First-principles data

Q: What does rVV10 give for a neutral tellurium-on-selenium antisite (site 4 of 9) in Pt4HfSe9Te in P3m1 (45-atom supercell)?
A: The electronic DOS in a window of about ±0.4 eV centered on the Fermi energy is 0.301 states/eV per atom.

Q: What does PBEsol+U give for SrCuCo2F8 in Cmmm?
A: The maximum spin magnetic moment on a single atom is 2.786 Bohr magnetons.

Task: estimate the HSE06 result for I substituting for Te in Nb5Te4 in I4/m (1 in 12) (remark: doubtful: the average over energy may be far from the value at the Fermi level itself, and can even change the other way).
Answer: electronic DOS in a window of about ±0.4 eV centered on the Fermi energy 0.263 states/eV per atom

Task: estimate the SevenNet-0 (machine-learned potential) result for CaMnIrO4 in P2/m.
Answer: bulk elastic modulus 85 GPa

Task: estimate the LDA result for the (11-20) facet of NiSiP2 in P3m1 (film thickness 3.4 Å).
Answer: electronic DOS in a window of about ±0.2 eV centered on the Fermi energy 0.652 states/eV per atom

Q: What does PBEsol give for the (0 0 1) facet of ScGdGe in I4/mmm (film thickness 15.5 Å)?
A: The calculated band gap E_g is 0.00 eV.

Task: estimate the vdW-DF-cx result for the (0 0 1) facet of FeMn2 in C2/c (film thickness 7.8 Å).
Answer: electronic DOS in a window of about ±0.2 eV centered on the Fermi energy 1.062 states/eV per atom

Q: What does r2SCAN+rVV10 give for a neutral aluminum-on-nitrogen antisite (site 1 of 3) in AlGaBN3 in Cc (36-atom host supercell, chemical potentials taken from the elemental phases) (remark: doubtful: it includes the strain energy of another functional's geometry)?
A: The E_f is 9.51 eV.